Computed values

Mn2ZnTe4 (space group I41/amd) was studied in r2SCAN, where its unit-cell parameter a equals 8.146 Å and its length of lattice vector c equals 11.56 Å.